First-principles data

formula & space group & system & method & remark & result \\
\hline
diamond cubic Si & No. 227 & point defect Mo_i, charge +1, spin 1/2, about C3v symmetry, nucleus: Si with 4 Si at 2.35 to 2.36 Å, 4.52 Å from the atom with the most spin, mean of 3 alike & PBEsol on HSE06 geometries & sensitive to the k-mesh & net spin on the atom (in its Voronoi cell) 0.003 electrons \\
4H-SiC & P63mc & Fe on Si's site, 4H polytype, charge -1, spin 5/2, on the hexagonal site of Si, about C3v symmetry, nucleus: Si with 4 C at 1.84 to 1.90 Å, 3.08 Å from the atom with the most spin, mean of 6 alike & HSE06 & - & net spin on the atom (in its Voronoi cell) 0.021 electrons; net s spin on the atom (in its PAW sphere) 0.002 electrons; net p spin on the atom (in its PAW sphere) 0.004 electrons; net d spin on the atom (in its PAW sphere) 0.006 electrons \\